First-principles data

compound & case & method & remark & DOS within ~0.2 eV of E$_F$ [states/eV per atom] \\
\hline
InP & (001)-oriented film, about 14 Å thick, with B for the outermost In & DFT (LDA) & doubtful & 0.445 \\